DFT results

compound, symmetry, system, theory, result
Mo₇Ti, "C2/m, #12", uniaxially strained by -2% along [001], EAM (force field), volume 16 Å^3/atom
CdCoBr4, -, "sheet, -2% biaxial strain in its plane", PBE, magnetic moment per atom 0.5 μB per atom